| Formula | System | Functional | Remark | Result |
|---|---|---|---|---|
| amorphous In2O3 | In atom (neighbours O at 2.07, 2.19, 2.25, 2.26 and 2.59 Å; H at 1.84 Å; nearest metal In at 3.23 Å; 1.84 Å from the defect) at an O vacancy holding two H (charge 0; as two H on metals; the missing O was bonded to 4 In; nearest metals In at 2.0 Å, In at 2.1 Å, In at 2.9 Å, In at 3.2 Å and In at 3.6 Å) | HSE06 on r²SCAN geometries | such values missed their lab check, which had only other elements; a learned potential made the glass; the structure isn't a minimum in HSE06 | indium-115 quadrupolar coupling C_Q 349 MHz; asymmetry parameter of the nuclear quadrupole interaction 0.34 |
| gas-phase dissociation SiEt(OMe) → SiEt + OCH3 | - | PBE0-D3(BJ)//ωB97X-D3(BJ) | not checked against measurements | ΔE_diss(0 K) 4.44 eV |
| amorphous InGaZnO4 of low density (5.24 g/cm³) | In atom (with a share of the trapped electrons; neighbours O at 2.29, 2.41 and 2.50 Å; nearest metal Zn at 3.04 Å; 2.51 Å from the defect) at interstitial H (charge -1; as a hydroxyl; nearest metals In at 2.5 Å, In at 2.7 Å, Zn at 2.8 Å, In at 2.8 Å and In at 3.1 Å) | r2SCAN | such values missed their lab check, which had only other elements; a learned potential made the glass; metals trap two of the electrons, and in HSE06 such forms are almost never as stable as charge +1; includes a lasting rearrangement of the glass | indium-115 quadrupolar coupling C_Q -185 MHz; asymmetry parameter of the nuclear quadrupole interaction 0.52 |
| HBr adsorbed on a bare MgO(100) slab | coverage 0.71 per nm², reacted: split into Br (on Mg) and H (on O), 1 Br-H bond opened | RPBE-D3//r²SCAN+rVV10 | not checked against measurements; other products may be lower | reactive adsorption energy relative to the gas-phase molecule (negative = exothermic) -1.46 eV |